CoPt3 [Pm-3m]; r2SCAN meta-GGA; elongation of the equilibrium shape: 1; flatness of the equilibrium shape: 1; mean surface energy of the equilibrium shape: 1.836 J/m²; formation energy of a 5 nm particle: 0.083 eV per atom; sphericity of the equilibrium shape: 0.92
Zr3Cu4Ge6 [I4/mmm]; r2SCAN+rVV10; elongation of the equilibrium shape: 1; flatness of the equilibrium shape: 1.083; share of the equilibrium shape on its main form of face: 42 %; mean surface energy of the equilibrium shape: 1.62 J/m²; formation energy of a 5 nm particle: -0.272 eV per atom; sphericity of the equilibrium shape: 0.94
GaSiO3 [P-31m]; r2SCAN meta-GGA; elongation of the equilibrium shape: 1.12; flatness of the equilibrium shape: 1; share of the equilibrium shape on its main form of face: 57 %; mean surface energy of the equilibrium shape: 1.26 J/m²; formation energy of a 5 nm particle: -2.348 eV per atom; sphericity of the equilibrium shape: 0.954
Y2FeAl4Ge2 [I4/mmm]; r2SCAN meta-GGA; elongation of the equilibrium shape: 1; flatness of the equilibrium shape: 1.48; share of the equilibrium shape on its main form of face: 40 %; mean surface energy of the equilibrium shape: 1.16 J/m²; formation energy of a 5 nm particle: -0.404 eV per atom; sphericity of the equilibrium shape: 0.88
Fe3Ir5 [Cmmm]; r2SCAN meta-GGA; elongation of the equilibrium shape: 1; flatness of the equilibrium shape: 1.02; mean surface energy of the equilibrium shape: 2.47 J/m²; formation energy of a 5 nm particle: 0.154 eV per atom; sphericity of the equilibrium shape: 0.93
LaIrO4 [P21/c]; r2SCAN meta-GGA; elongation of the equilibrium shape: 1.23; flatness of the equilibrium shape: 1.18; share of the equilibrium shape on its main form of face: 27 %; mean surface energy of the equilibrium shape: 0.953 J/m²; formation energy of a 5 nm particle: -1.952 eV per atom; sphericity of the equilibrium shape: 0.91
Cu2MnSiTe4 [I-42m]; r2SCAN meta-GGA (remark: with most of the surface rearranged); elongation of the equilibrium shape: 1; flatness of the equilibrium shape: 1.22; mean surface energy of the equilibrium shape: 0.37 J/m²; formation energy of a 5 nm particle: -0.145 eV per atom
AgAlTe2 [I-42d]; r2SCAN+rVV10; elongation of the equilibrium shape: 1.2; flatness of the equilibrium shape: 1; share of the equilibrium shape on its main form of face: 36 %; mean surface energy of the equilibrium shape: 0.46 J/m²; formation energy of a 5 nm particle: -0.286 eV per atom; sphericity of the equilibrium shape: 0.93